B2 TiRh | r2SCAN meta-GGA | computed energy gap 0.00 eV [expt.: TiRh (phase not stated): band gap = 0 eV (a metal, no gap)]
Ru2O3 (space group C2/c, No. 15) | HSE12s+SOC | computed energy gap 0.00 eV
HgS (space group Pmmn), on the lattice of HgSe | PBEsol0 | computed energy gap 1.43 eV [expt.: unstrained HgS (α (trigonal)): band gap = 2.0 eV]
Mg6Zr2NbPb3 (space group C2/m) | GGA-PBEsol | computed energy gap 0.00 eV
Sc2Si3 (space group Imm2), on the lattice of Y2Si3 | HSE06 hybrid DFT | computed energy gap 0.00 eV
Hg2ZnSe3 (space group P3m1, No. 156) | GGA-PBEsol | computed energy gap 0.00 eV
Cd3ZnS3Te (space group Pm, No. 6), biaxial ε_∥ = -1%, (010) plane | DD-r²SCANH | computed energy gap 2.31 eV
Cs2LiGaF6 (space group Fm-3m, No. 225) | DD-r²SCANH | computed energy gap 11.62 eV
rhombohedral LaAlO3 (space group R-3c, No. 167), under +0.75% shear between [1-100] and [11-20] | QSGW (remark: doubtful: the cell may not be fully relaxed) | computed energy gap 6.23 eV [expt.: unstrained LaAlO3 (perovskite, R-3c): band gap = 5.6 eV]
HfCuGe (space group P4/nmm) | DFT-LDA | computed energy gap 0.00 eV
Ca2RhNiZn (space group Imm2, No. 44), under 9 GPa pressure | r²SCAN+rVV10 | computed energy gap 0.00 eV
cristobalite-type AlPO4 (space group I-4, No. 82), under uniaxial strain of +1.5% in the [100] direction | DFT-LDA | computed energy gap 5.53 eV [expt.: unstrained AlPO4 (phase not stated): optical gap = 8.1 eV]
Cd2SSe (space group P-4m2, No. 115), (110) in-plane biaxial strain of +4.5%, no out-of-plane cell relaxation | GW (G0W0@HSE06) | computed energy gap 1.67 eV
MgHg2Te3 (space group Cmc21, No. 36) | TM | computed energy gap 0.64 eV
Zn3Sn3Sb4P2 (space group Cm, No. 8) | TASK (remark: doubtful: so small a gap may close between the k-points) | computed energy gap 0.08 eV
Al2BAs3 (space group Imm2, No. 44), (100) in-plane biaxial strain of +1%, no out-of-plane cell relaxation | HSE06 hybrid DFT | computed energy gap 1.44 eV
HfTiSi2O8 (space group C222), -0.75% uniaxial strain along [010] | GGA-PBEsol | computed energy gap 2.51 eV
ScZn2Al (space group P4/mmm, No. 123), in the ScZn2Ga lattice | DFT-LDA | computed energy gap 0.00 eV
YO2 (space group C2/m, No. 12) | DD-r²SCANH | computed energy gap 6.92 eV
NbTaW4 (space group Cmmm, No. 65) | DFT-LDA | computed energy gap 0.00 eV
FeNbO4 (space group Pnc2, No. 30) | GW (G0W0@HSE06) (remark: not the ground state) | computed energy gap 3.93 eV [expt.: FeNbO4 (phase not stated): band gap = 2.05 eV (indirect, photoelectrolysis quantum efficiency)]
AuAg2In (space group I4/mmm, No. 139) | HISS | computed energy gap 0.00 eV
Hg3Zn3Se5Te (space group P3m1, No. 156) | B3PW91 | computed energy gap 0.87 eV
Ga2Al3PAs4 (space group R3m, No. 160) | GGA-PBEsol | computed energy gap 1.11 eV